DFT results

- ZrNbGe2Sb2 (P4mm): DFT-PBEsol formation energy -0.55 eV/atom
- CaPbSSe (R3m): DFT-r2SCAN volume 26.5 Å³/atom
- Pb2Sn2Se3Te (Pmmm): DFT-HSE06 formation energy -0.45 eV/atom
- KPd2H (Fd-3m): DFT-r2SCAN mean electron effective mass 0.37 m_e
- Fr3CsCuBr3 (Amm2): DFT-r2SCAN formation energy -1.38 eV/atom
- InGaS2 (Pmn21): PET-OMat-S (machine-learned potential) (remark: doubtful: it relaxed to a cell whose proportions differ from the given one's by over 8%; without LO-TO splitting) highest zone-center phonon frequency 350 cm-1
- ordered MgZn0.5Cd0.5PtO4 (Imm2), +1% strain along the [010] axis, no transverse cell relaxation: DFT-PBEsol calculated smallest direct gap 0.943 eV
- InBSb2 (R3m): DFT-r2SCAN (remark: without LO-TO splitting) highest zone-center phonon frequency 589 cm-1